Simulation summary

r²SCAN + transition-state theory with a kT/h prefactor run on intact Si–O bond close to the SiO2/polar-face 4H-SiC interface in model 3, 0.2 Å into the amorphous SiO2 from interface 1, the Si face, (0001), of 4H-SiC against SiO2, total charge 0, reaction: Si-O + NH3 → Si-NH2 + H-O (remark: one path at one site in one model; the bonds that change differ from those named; not checked against measurements) finished: log10 of the zero-point-corrected forward rate per second (at 125 °C) = -12.7, log10 of the zero-point-corrected forward rate per second (at 400 °C) = -2.0, log10 of the zero-point-corrected reverse rate per second (at 125 °C) = -0.7, log10 of the zero-point-corrected reverse rate per second (at 400 °C) = 5.1
LC-ωPBE + transition-state theory with a kT/h prefactor run on Si dangling bond (backed by three O) near the interface of SiO2 on Si(001) under 1.5% biaxial compression, 3.6 Å into the amorphous SiO2 from interface 2, total charge 0, reaction: Si• + H2 → Si-H + H (remark: one path at one site in one model; an end point may not be fully relaxed; the same calculation in HSE06 missed its lab check) finished: log10 of the zero-point-corrected forward rate per second (at 125 °C) = 7.8, log10 of the zero-point-corrected forward rate per second (at 400 °C) = 10.1, log10 of the zero-point-corrected reverse rate per second (at 125 °C) = 10.1, log10 of the zero-point-corrected reverse rate per second (at 400 °C) = 11.5